Computed values

crystal; symmetry; system; functional; remark; result
Ta5W; C2/m, no. 12; -; DFT (PBEsol); -; "elastic shear modulus 75 GPa; Young modulus 203 GPa"
La3SmFe4O12; Pm, no. 6; neutral oxygen vacancy, O-rich; r2SCAN+U; -; energy of formation 4.79 eV
(041)-oriented Fe2AlB2 MAB phase surface; -; -; DFT (r2SCAN); -; work function Φ 4.65 eV
Mn3C2; R-3c, no. 167; oxygen interstitial defect; DFT (r2SCAN); with a doubt in its output; Eb of one added O atom 0.13 eV
TlIn7Sb24S48; Cm, no. 8; -; HSE06+D3; -; V/N 24.4 Å^3/atom
Zr3RuO; Cmcm, no. 63; selenium interstitial defect; DFT (r2SCAN); with one O atom pushed out of its site; volume change on inserting one Se atom 27.1 Å^3
BaSc2Te4; Pnma, no. 62; magnesium at the scandium position; the study of a defect (r2SCAN+rVV10, against HSE06's band edges); -; E_form (mid-gap Fermi level, growth conditions favoring the defect) 0.02 eV
K24Ag7LaF48; P-1; -; DFT (r2SCAN); -; V/N 16.8 Å^3/atom
(001)-oriented BiSc3S6 surface; Pnma, no. 62; -; DFT (r2SCAN); perhaps lowered by a distortion; surface energy γ 0.57 J m-2
Sc26HfN27F; F-43m, no. 216; ISPIN = 1; DFT (r2SCAN); -; "mass density 4.62 g cm⁻³; cohesive energy 6.53 eV atom⁻¹"
CdBeGe2N4; I-4, no. 82; -; DFT (r2SCAN); -; "mass density 6.03 g cm⁻³; formation energy ΔEcp relative to the most competing phases 133 meV atom⁻¹; cohesive energy 4.27 eV atom⁻¹"
Li2CuZn2; R-3m; (0001) surface; DFT (r2SCAN); -; work function Φ 2.58 eV